Calculated properties

- ordered Ge₀.₂₅Si₀.₇₅ (P4̄m2), substitutional Mn impurity at the Ge site (Mn_Ge), an ordered alloy: r2SCAN with HSE06 band edges (remark: this method missed its lab check on levels) no-phonon line energy for hole trapping by the defect in charge state -1 0.69 eV, relaxation energy for hole capture in charge state -1 0.10 eV, mean phonon energy E_ph for capture of a hole by the -1 charge state 28 meV, Huang–Rhys factor S (lower bound, hole capture, q = -1) 3.5, classical hole capture barrier (q = -1) 0.91 eV, emission linewidth at 300 K for hole capture by the -1 charge state 0.17 eV
- zinc blende Ge₀.₅Si₀.₅, substitutional Rh impurity at the Ge site (Rh_Ge): DD-RSH-CAM (remark: not converged with the cell's size) no-phonon line energy for hole trapping by the defect in charge state -1 0.67 eV, relaxation energy for hole capture in charge state -1 0.29 eV, mean phonon energy E_ph for capture of a hole by the -1 charge state 28 meV, Huang–Rhys factor S (lower bound, hole capture, q = -1) 10.2, classical hole capture barrier (q = -1) 0.13 eV, peak photon energy emitted if hole capture by the -1 charge state is radiative 0.38 eV
- B-Nb₂O₅, substitutional Gd impurity at the Nb site (Gd_Nb): DD-RSH-CAM no-phonon line energy for electron trapping by the defect in charge state -1 2.98 eV, Franck–Condon shift for electron capture at charge -1 1.79 eV, average phonon energy ⟨ħω⟩ for electron trapping at a defect of charge -1 54 meV, lower bound on the HR factor for electron capture at charge -1 33.3, classical electron capture barrier for charge state -1 0.20 eV, PL band maximum ħω_max for radiative capture of a CBM electron in charge state -1 1.19 eV
- B-Ta₂O₅, substitutional Br impurity at the O site (Br_O), on the 4e site with 2 Ta neighbours at a mean 1.91 Å: r2SCAN with HSE06 band edges (remark: this method missed its lab check on levels) no-phonon line energy for electron trapping by the defect in charge state +3 3.75 eV, Franck–Condon shift for electron capture at charge +3 2.29 eV, average phonon energy ⟨ħω⟩ for electron trapping at a defect of charge +3 54 meV, lower bound on the HR factor for electron capture at charge +3 42.7, classical electron capture barrier for charge state +3 0.23 eV, full width at half maximum of the emission band at 300 K for electron capture at charge +3 0.94 eV
- zinc blende ZnSe (F4̄3m), interstitial Ru (Ruᵢ): hybrid DFT (HSE06) (remark: a lower state may be missing; this method missed its lab check on levels) no-phonon line energy for electron trapping by the defect in charge state +2 1.55 eV, Franck–Condon shift for electron capture at charge +2 0.47 eV, average phonon energy ⟨ħω⟩ for electron trapping at a defect of charge +2 20 meV, lower bound on the HR factor for electron capture at charge +2 23.5, classical electron capture barrier for charge state +2 0.63 eV, PL band maximum ħω_max for radiative capture of a CBM electron in charge state +2 1.08 eV
- monoclinic ZrO₂, interstitial Ru (Ruᵢ): r2SCAN with HSE06 band edges (remark: a lower state may be missing) no-phonon line energy for hole trapping by the defect in charge state +1 2.72 eV, relaxation energy for hole capture in charge state +1 1.37 eV, mean phonon energy E_ph for capture of a hole by the +1 charge state 41 meV, classical hole capture barrier (q = +1) 0.33 eV, emission linewidth at 300 K for hole capture by the +1 charge state 0.69 eV
- alpha-Al₂O₃, interstitial N (Nᵢ): hybrid DFT (HSE06) (remark: a lower state may be missing; this method missed its lab check on levels) no-phonon line energy for electron trapping by the defect in charge state 0 4.27 eV, Franck–Condon shift for electron capture at charge 0 1.96 eV, average phonon energy ⟨ħω⟩ for electron trapping at a defect of charge 0 90 meV, lower bound on the HR factor for electron capture at charge 0 21.8, classical electron capture barrier for charge state 0 0.68 eV, PL band maximum ħω_max for radiative capture of a CBM electron in charge state 0 2.31 eV
- rhombohedral BaTiO₃, substitutional In impurity at the Ba site (In_Ba): hybrid DFT (HSE06) (remark: a charge may not be stable; this method missed its lab check on levels) no-phonon line energy for hole trapping by the defect in charge state 0 2.78 eV, relaxation energy for hole capture in charge state 0 1.18 eV, mean phonon energy E_ph for capture of a hole by the 0 charge state 43 meV, Huang–Rhys factor S (lower bound, hole capture, q = 0) 27.2, classical hole capture barrier (q = 0) 0.55 eV, peak photon energy emitted if hole capture by the 0 charge state is radiative 1.61 eV
- 3C-SiC (F4̄3m), substitutional Co impurity at the C site (Co_C): r2SCAN with HSE06 band edges (remark: this method missed its lab check on levels) no-phonon line energy for electron trapping by the defect in charge state +2 1.66 eV, Franck–Condon shift for electron capture at charge +2 0.37 eV, average phonon energy ⟨ħω⟩ for electron trapping at a defect of charge +2 73 meV, lower bound on the HR factor for electron capture at charge +2 5.0, classical electron capture barrier for charge state +2 1.14 eV, full width at half maximum of the emission band at 300 K for electron capture at charge +2 0.41 eV
- zinc blende BP (F4̄3m), substitutional F impurity at the P site (F_P): r2SCAN with HSE06 band edges no-phonon line energy for electron trapping by the defect in charge state +1 1.12 eV, Franck–Condon shift for electron capture at charge +1 0.08 eV, full width at half maximum of the emission band at 300 K for electron capture at charge +1 0.15 eV
- anatase TiO₂ (I4₁/amd), substitutional Au impurity at the Ti site (Au_Ti): DD-RSH-CAM (remark: a charge may not be stable) no-phonon line energy for electron trapping by the defect in charge state +1 2.35 eV, Franck–Condon shift for electron capture at charge +1 1.16 eV, average phonon energy ⟨ħω⟩ for electron trapping at a defect of charge +1 85 meV, lower bound on the HR factor for electron capture at charge +1 13.7, classical electron capture barrier for charge state +1 0.31 eV, PL band maximum ħω_max for radiative capture of a CBM electron in charge state +1 1.19 eV
- orthorhombic Ta₃N₅, substitutional B impurity at the N site (B_N), on the 4c site with 4 Ta neighbours at a mean 2.14 Å: DD-RSH-CAM (remark: an unsure finite-size correction) no-phonon line energy for hole trapping by the defect in charge state +5 1.35 eV, relaxation energy for hole capture in charge state +5 0.71 eV, mean phonon energy E_ph for capture of a hole by the +5 charge state 54 meV, Huang–Rhys factor S (lower bound, hole capture, q = +5) 13.2, classical hole capture barrier (q = +5) 0.14 eV, peak photon energy emitted if hole capture by the +5 charge state is radiative 0.64 eV
- tetragonal PbTiO3 (P4mm), interstitial Cr: DD-RSH-CAM (remark: a lower state may be missing; this method missed its lab check on levels) no-phonon line energy for electron trapping by the defect in charge state +3 2.80 eV, Franck–Condon shift for electron capture at charge +3 0.61 eV, average phonon energy ⟨ħω⟩ for electron trapping at a defect of charge +3 65 meV, lower bound on the HR factor for electron capture at charge +3 9.4, classical electron capture barrier for charge state +3 1.96 eV, PL band maximum ħω_max for radiative capture of a CBM electron in charge state +3 2.19 eV
- β-Si₃N₄ (P6₃/m), substitutional K impurity at the Si site (K_Si): hybrid DFT (HSE06) no-phonon line energy for electron trapping by the defect in charge state -2 3.09 eV, Franck–Condon shift for electron capture at charge -2 0.89 eV, average phonon energy ⟨ħω⟩ for electron trapping at a defect of charge -2 94 meV, lower bound on the HR factor for electron capture at charge -2 9.6, classical electron capture barrier for charge state -2 1.34 eV, PL band maximum ħω_max for radiative capture of a CBM electron in charge state -2 2.19 eV
- 2H-MoS₂ (P6₃/mmc), substitutional F impurity at the S site (F_S): r2SCAN+rVV10 with HSE06 band edges (remark: this method missed its lab check on levels) no-phonon line energy for electron trapping by the defect in charge state +1 0.74 eV, Franck–Condon shift for electron capture at charge +1 0.29 eV, average phonon energy ⟨ħω⟩ for electron trapping at a defect of charge +1 28 meV, lower bound on the HR factor for electron capture at charge +1 10.5, classical electron capture barrier for charge state +1 0.18 eV, full width at half maximum of the emission band at 300 K for electron capture at charge +1 0.30 eV
- 2H-MoTe₂, substitutional Hf impurity at the Mo site (Hf_Mo): DD-RSH-CAM no-phonon line energy for hole trapping by the defect in charge state -2 0.66 eV, relaxation energy for hole capture in charge state -2 0.07 eV, peak photon energy emitted if hole capture by the -2 charge state is radiative 0.59 eV, emission linewidth at 300 K for hole capture by the -2 charge state 0.14 eV
- ZnInGaO4 (R3m), Nb on Ga's site: r2SCAN with HSE06 band edges + a polaron self-interaction correction no-phonon line energy for hole trapping by the defect in charge state +1 2.81 eV, relaxation energy for hole capture in charge state +1 0.86 eV, mean phonon energy E_ph for capture of a hole by the +1 charge state 78 meV, Huang–Rhys factor S (lower bound, hole capture, q = +1) 11.1, classical hole capture barrier (q = +1) 1.10 eV, emission linewidth at 300 K for hole capture by the +1 charge state 0.64 eV
- cubic Sc₂O₃ (Ia3̄), interstitial Li (Liᵢ): hybrid DFT (HSE06) (remark: a lower state may be missing; the carriers may be the host's own; this method missed its lab check on levels) no-phonon line energy for hole trapping by the defect in charge state 0 5.45 eV, relaxation energy for hole capture in charge state 0 1.18 eV, mean phonon energy E_ph for capture of a hole by the 0 charge state 61 meV, Huang–Rhys factor S (lower bound, hole capture, q = 0) 19.4, classical hole capture barrier (q = 0) 3.85 eV, peak photon energy emitted if hole capture by the 0 charge state is radiative 4.27 eV
- MgAl₂O₄ spinel, substitutional Cu impurity at the Mg site (Cu_Mg): r2SCAN with HSE06 band edges (remark: this method missed its lab check on levels) no-phonon line energy for hole trapping by the defect in charge state -1 4.05 eV, relaxation energy for hole capture in charge state -1 0.92 eV, mean phonon energy E_ph for capture of a hole by the -1 charge state 87 meV, Huang–Rhys factor S (lower bound, hole capture, q = -1) 10.6, classical hole capture barrier (q = -1) 2.66 eV, emission linewidth at 300 K for hole capture by the -1 charge state 0.69 eV
- baddeleyite-type HfO₂, substitutional Gd impurity at the Hf site (Gd_Hf): r2SCAN with HSE06 band edges + a polaron self-interaction correction (remark: a charge may not be stable; this method missed its lab check on levels) no-phonon line energy for electron trapping by the defect in charge state 0 4.95 eV, Franck–Condon shift for electron capture at charge 0 1.03 eV, average phonon energy ⟨ħω⟩ for electron trapping at a defect of charge 0 49 meV, lower bound on the HR factor for electron capture at charge 0 21.1, classical electron capture barrier for charge state 0 3.74 eV, full width at half maximum of the emission band at 300 K for electron capture at charge 0 0.61 eV
- ordered In₀.₁₂₅Al₀.₈₇₅N (Cm), substitutional Ca impurity at the In site (Ca_In), an ordered alloy: hybrid DFT (HSE06) (remark: a lower state may be missing; not checked against measurements) no-phonon line energy for electron trapping by the defect in charge state 0 3.40 eV, Franck–Condon shift for electron capture at charge 0 0.82 eV, average phonon energy ⟨ħω⟩ for electron trapping at a defect of charge 0 71 meV, lower bound on the HR factor for electron capture at charge 0 11.5, classical electron capture barrier for charge state 0 2.03 eV, PL band maximum ħω_max for radiative capture of a CBM electron in charge state 0 2.58 eV
- rock salt MgO, interstitial Cl (Clᵢ): r2SCAN with HSE06 band edges (remark: a lower state may be missing) no-phonon line energy for hole trapping by the defect in charge state -1 4.36 eV, relaxation energy for hole capture in charge state -1 2.07 eV, mean phonon energy E_ph for capture of a hole by the -1 charge state 38 meV, Huang–Rhys factor S (lower bound, hole capture, q = -1) 55.0, classical hole capture barrier (q = -1) 0.64 eV, emission linewidth at 300 K for hole capture by the -1 charge state 0.83 eV
- monoclinic As2Se3 (P21/c), Sb on Se's site, on the 4e site with 2 As neighbours at a mean 2.45 Å: hybrid DFT (HSE06) (remark: not checked against measurements) no-phonon line energy for hole trapping by the defect in charge state -1 1.08 eV, relaxation energy for hole capture in charge state -1 0.15 eV, mean phonon energy E_ph for capture of a hole by the -1 charge state 20 meV, Huang–Rhys factor S (lower bound, hole capture, q = -1) 7.3, classical hole capture barrier (q = -1) 1.49 eV, peak photon energy emitted if hole capture by the -1 charge state is radiative 0.93 eV
- ZnTe (F-43m), interstitial W: r2SCAN+rVV10 with HSE06 band edges (remark: a lower state may be missing) no-phonon line energy for hole trapping by the defect in charge state 0 1.37 eV, relaxation energy for hole capture in charge state 0 0.20 eV, mean phonon energy E_ph for capture of a hole by the 0 charge state 17 meV, Huang–Rhys factor S (lower bound, hole capture, q = 0) 12.2, classical hole capture barrier (q = 0) 1.65 eV, emission linewidth at 300 K for hole capture by the 0 charge state 0.25 eV
- C (Fd3̄m), interstitial N (Nᵢ): r2SCAN with HSE06 band edges (remark: a lower state may be missing) no-phonon line energy for hole trapping by the defect in charge state -1 4.04 eV, relaxation energy for hole capture in charge state -1 0.05 eV, emission linewidth at 300 K for hole capture by the -1 charge state 0.12 eV
- HfZrO4 (Cmmm), interstitial Al: DD-RSH-CAM (remark: a lower state may be missing; this method missed its lab check on levels) no-phonon line energy for hole trapping by the defect in charge state +2 5.59 eV, relaxation energy for hole capture in charge state +2 1.03 eV, mean phonon energy E_ph for capture of a hole by the +2 charge state 75 meV, Huang–Rhys factor S (lower bound, hole capture, q = +2) 13.6, classical hole capture barrier (q = +2) 5.06 eV, peak photon energy emitted if hole capture by the +2 charge state is radiative 4.56 eV
- corundum-type Ga₂O₃, interstitial Mo (Moᵢ): r2SCAN with HSE06 band edges (remark: a lower state may be missing; an unsure finite-size correction; the guest may have taken a host atom's site) no-phonon line energy for electron trapping by the defect in charge state +5 2.72 eV, Franck–Condon shift for electron capture at charge +5 1.02 eV, average phonon energy ⟨ħω⟩ for electron trapping at a defect of charge +5 81 meV, lower bound on the HR factor for electron capture at charge +5 12.6, classical electron capture barrier for charge state +5 0.71 eV, full width at half maximum of the emission band at 300 K for electron capture at charge +5 0.71 eV
- tetragonal GeO₂, substitutional Mg impurity at the Ge site (Mg_Ge): DD-RSH-CAM no-phonon line energy for electron trapping by the defect in charge state -1 3.20 eV, Franck–Condon shift for electron capture at charge -1 1.52 eV, average phonon energy ⟨ħω⟩ for electron trapping at a defect of charge -1 61 meV, lower bound on the HR factor for electron capture at charge -1 24.9, classical electron capture barrier for charge state -1 0.46 eV, PL band maximum ħω_max for radiative capture of a CBM electron in charge state -1 1.68 eV
- w-AlN, substitutional B impurity at the N site (B_N): r2SCAN with HSE06 band edges no-phonon line energy for hole trapping by the defect in charge state -1 2.99 eV, relaxation energy for hole capture in charge state -1 0.73 eV, mean phonon energy E_ph for capture of a hole by the -1 charge state 73 meV, Huang–Rhys factor S (lower bound, hole capture, q = -1) 10.0, classical hole capture barrier (q = -1) 1.74 eV, emission linewidth at 300 K for hole capture by the -1 charge state 0.58 eV
- In4AsP3 (P-43m), interstitial Ru, an ordered alloy: DD-RSH-CAM (remark: a lower state may be missing; this method missed its lab check on levels) no-phonon line energy for hole trapping by the defect in charge state 0 0.94 eV, relaxation energy for hole capture in charge state 0 0.30 eV, mean phonon energy E_ph for capture of a hole by the 0 charge state 16 meV, Huang–Rhys factor S (lower bound, hole capture, q = 0) 19.0, classical hole capture barrier (q = 0) 0.35 eV, peak photon energy emitted if hole capture by the 0 charge state is radiative 0.64 eV
- cubic Y₂O₃ (Ia3̄), substitutional Li impurity at the Y site (Li_Y), on the 8a site with 6 O neighbours at a mean 2.28 Å: r2SCAN with HSE06 band edges + a polaron self-interaction correction no-phonon line energy for electron trapping by the defect in charge state -1 4.03 eV, Franck–Condon shift for electron capture at charge -1 1.19 eV, average phonon energy ⟨ħω⟩ for electron trapping at a defect of charge -1 50 meV, lower bound on the HR factor for electron capture at charge -1 24.0, classical electron capture barrier for charge state -1 1.70 eV, full width at half maximum of the emission band at 300 K for electron capture at charge -1 0.66 eV
- 3C-GaP, substitutional Cr impurity at the Ga site (Cr_Ga): hybrid DFT (HSE06) (remark: this method missed its lab check on levels) no-phonon line energy for electron trapping by the defect in charge state 0 1.26 eV, Franck–Condon shift for electron capture at charge 0 0.18 eV, average phonon energy ⟨ħω⟩ for electron trapping at a defect of charge 0 32 meV, lower bound on the HR factor for electron capture at charge 0 5.8, classical electron capture barrier for charge state 0 1.56 eV, PL band maximum ħω_max for radiative capture of a CBM electron in charge state 0 1.08 eV